DFT results

According to DD-r2SCAN, interstitial N in InGaZnO4 [P2/m] (with its cations ordered, net spin 0 μB at charge +5 and 1 μB at charge +4) (remark: a lower electronic state was found; one charge is never the lowest (negative U); an unsure charge correction; such barriers missed their lab check, and real ones can be far lower) has a classical capture barrier from the configuration-coordinate curves (hole capture at charge +4) of 0.21 eV and a Marcus capture barrier (hole capture at charge +4) of 0.16 eV. According to r2SCAN+rVV10, hexagonal Al0.67Sc0.33N (layered, basal planes fixed flat) with 18.8% Be cation-site occupancy and a compensating N-site vacancy fraction of 6.25% (zero external stress, random alloy modelled by one Al23Sc16Be9N45 SQS) has a mean Bader charge of Al of 2.50 e, a mean Bader charge of Sc of 1.87 e, a mean Bader charge of Be of 1.73 e and a mean Bader charge of N of -2.29 e. According to HSE06, Li2AuIn [F-43m] (remark: not checked against measurements) has a product ρλ of resistivity and mean free path (constant mean free path) of 9.76 ×10⁻¹⁶ Ω m². At the HSE06 ΔSCF on r2SCAN+rVV10 geometries level, a surface Hf atom (bonded to 5 O and N; 1.3 Å below the surface's top heavy atom; one of 4 alike) of amine-functionalized monoclinic HfO2(001) bearing 3.8 bridging NH2 and 3.8 bridging OH groups per square nanometer (remark: its lab check passed, but had no case like this; the surface is metastable, as it has a lower form; less sure for a transition metal in a compound) shows a core-level Hf 4f7/2 binding-energy shift (relative to the substrate's own line) of -0.20 eV. At the r2SCAN-D4//ωB97X-D3(BJ) level, the gas-phase dissociation Ti(NMe2)4 → Ti(NMe2)3 + NMe2 (remark: not checked against measurements) shows a bond dissociation energy at 0 K of 3.33 eV. At the PBE0-D3(BJ) on r2SCAN+rVV10 geometries level, one Kr atom in amorphous SiCN:H dielectric whose H atomic fraction is 21% (represented by Si46N32C26H28) (remark: not checked against measurements; the glass is a bond-switching model; in some cells counted from a lower form of the glass) shows a barrier to diffusion (highest point of the easiest path through the glass, relative to the lowest site, median over 5 cells) of 2.96 eV. At the r²SCAN level, Al in place of Co at the CoAl(110) / 3C-SiC(111) (Si-terminated) coincidence interface (one antisite atom per 0.90 nm², 8:11 coincidence of surface cells, 12.4° rotation, SiC strained by 3.1% and -3.3%) (remark: not checked against measurements; an idealized interface, with no sites tried inside the SiC; the host has moments that may be an artifact; may not be fully relaxed; the interface was relaxed in a higher electronic state; includes a transfer of charge that parted faces wouldn't have) shows a free-surface segregation energy from a substitutional site in bulk CoAl (negative if bound) (antisite atom on the SiC fracture surface) of -2.16 eV. At the rev-vdW-DF2//r2SCAN+rVV10 level, WF6 bound to hydroxylated bixbyite-phase Y2O3(111), areal density of bridging OH 3.1/nm² (coverage 0.52 × 10¹⁴ cm⁻², molecular state) (remark: not checked against measurements; a bond of the surface opens) shows an adsorption energy (negative if bound) of -2.95 eV. According to PBEsol, wurtzite-type GaN with lutetium substituted on 8.33% of the cation sites ((0001) film, biaxial strain ε = -2%, one quasi-random cation arrangement in a Ga44Lu4N48 cell) (remark: not checked against measurements) has a lattice constant a of 3.161 Å and a lattice constant c of 5.281 Å. According to HSE06, a S substitutional on N (S_N) in monoclinic ordered Ga0.125Al0.875N [Cm] (ordered compound, not a random alloy, Wyckoff site 4b, 4 × Al at d_avg = 1.89 Å) (remark: a lower state may be missing; a less sure level; may be too shallow; the host's gap may be too narrow; this method missed its lab check) has a transition level above valence band (+1/0) of 5.17 eV and a transition level below conduction band (+1/0) of 0.06 eV. At the CCSD(T)//ωB97X-D3(BJ) level, SrO → Sr + O (gas phase) (remark: not checked against measurements) shows a bond dissociation energy at 0 K of 4.11 eV. At the scalar-relativistic r2SCAN level, an isolated Li⁰–Y⁰ atom pair (lowest-energy electronic solution found) shows a highest occupied orbital energy (2.4 Å apart) of -3.20 eV. According to HSE06, Mo on Si's site in Si2ON2 [Cmc21] has a highest stable charge of 2 e and a lowest stable charge of -3 e. According to harmonic transition-state theory on optB88-vdW//rev-vdW-DF2, Ru(0001): SiH2OC(CH3)(CHC(CH3)(O))* -> SiHOC(CH3)(CHC(CH3)(O))* + H* (remark: the same calculation in rev-vdW-DF2 missed its lab check on barriers) has a log10 of the forward rate constant in s⁻¹ (200 °C) of 13.0, a log10 of the forward rate constant in s⁻¹ (300 °C) of 13.1, a log10 of the forward rate constant in s⁻¹ (400 °C) of 13.1 and a log10 of the backward rate constant in s⁻¹ (300 °C, per site at unit coverages) of 12.0. At the rev-vdW-DF2//r2SCAN+rVV10 level, atomic O adsorbed on β-Si3N4(0001) with 6.0 Cl and 6.0 NH per nm² (coverage of 0.67 nm⁻²) (remark: not checked against measurements; at best metastable, as a reacted form is lower in r2SCAN+rVV10; a bond of the surface opens) shows an adsorption energy (negative if bound) of -2.56 eV and an adsorption energy (against half a free O2 molecule) of 0.52 eV. According to RPBE, a lone Ag adatom on Ag(111) strained biaxially by +3% (remark: the same calculation in r2SCAN+rVV10 missed its lab check on metal adatoms) has an adsorption energy from the free atom (negative if bound) of -1.568 eV. At the r²SCAN level, Ag on Ta's site in θ-TaN [P-6m2] (remark: not checked against measurements) shows a lowest principal value of the elastic dipole (positive if it expands the crystal) of -2.2 eV, a middle principal value of the elastic dipole (positive if it expands the crystal) of 8.8 eV and a highest principal value of the elastic dipole (positive if it expands the crystal) of 8.8 eV. According to scalar-relativistic r2SCAN, an isolated N⁰–Sc⁰ atom pair (lowest electronic state found, unrestricted calculation) has a net number of unpaired spins (1.4 Å apart) of 0.00. According to PBEsol, a rock-salt MgO supercell with 4 of its 16 Mg atoms replaced by Be (one quasi-random cell, (111) film at +2% biaxial strain, space group P1, pseudocubic axes a ≤ b ≤ c, single domain at 0 K and fixed strain) (remark: the same calculation in r2SCAN+rVV10 missed its lab check; for one orientation of the dopants; r2SCAN+rVV10 misses the rise in permittivity seen in real (Be,Mg)O films) has a lowest principal static permittivity of 9.78, a middle principal static permittivity of 10.4 and a highest principal static permittivity of 12.2. At the r2SCAN on r2SCAN+rVV10 geometries level, a C atom (bonded to 3 H and N; one of 8 alike) of intact adsorbed Zr(NMe2)4 on bare RuAl(110) (coverage 1.00 per nm²) shows a Bader charge of C (ground state) of 0.29 e, a Bader charge of C (with the core hole, counting its charge) of -0.81 e, an adsorbate's gain of Bader electrons with the core hole (which overstates the charge transfer) of 0.56 and a range of the initial-state C 1s shifts over the like atoms (highest less lowest) of 0.80 eV. At the PBE0-D3(BJ)//ωB97X-D3(BJ) level, the gas-phase dissociative ionization e⁻ + SeCl(SH) → SeCl + SH⁺ + 2 e⁻ (remark: not checked against measurements) shows a thermochemical threshold energy at 0 K of 12.79 eV. According to HSE06 on r2SCAN geometries, an In atom (bonded to 5 O; 3.91 Å from the defect) at interstitial H (charge -1; as H on metal; nearest metals Zn at 1.7 Å, Zn at 1.7 Å, In at 2.7 Å, In at 3.2 Å and Zn at 3.4 Å) in amorphous indium gallium zinc oxide with an atomic ratio of In:Ga:Zn = 2:1:2 (remark: such values missed their lab check, which had only other elements; a learned potential made the glass; usually not the lowest form at this charge) has a quadrupole coupling C_Q of ¹¹⁵In of 313 MHz. At the r²SCAN level, an H atom (neighbours Zn at 1.85 Å (which has 5 O), Zn at 1.86 Å (4 O); nearest O at 2.57 and 2.58 Å) with the most spin in its sphere at interstitial H (charge 0; as H on metal; nearest metals Zn at 1.9 Å, Zn at 1.9 Å, In at 2.8 Å, In at 3.0 Å and Ga at 3.2 Å) in amorphous In-Ga-Zn oxide (In:Ga:Zn = 2:3:1) (remark: a learned potential made the glass; this form is never the stable one in HSE06) shows a net s spin on the atom (in its PAW sphere) of 0.194 electrons. According to LAK on r2SCAN geometries, an O atom (neighbours Ga at 1.90 Å (which has 4 O), Ga at 1.92 Å (4 O), Zn at 2.01 Å (4 O); 2.64 Å from the defect) at an O vacancy (charge +1; the missing O was bonded to 3 Ga; nearest metals Ga at 1.7 Å, Ga at 1.7 Å, Ga at 1.9 Å, Ga at 3.2 Å and Zn at 3.3 Å) in amorphous Ga-Zn-O with Ga:Zn = 5:1 (remark: not checked against measurements; a learned potential made the glass; this form is never the stable one in HSE06) has an isotropic ¹⁷O hyperfine coupling of -183 MHz, a principal ¹⁷O hyperfine value (smallest in size) of -167 MHz, a principal ¹⁷O hyperfine value (middle in size) of -168 MHz and a principal ¹⁷O hyperfine value (largest in size) of -213 MHz.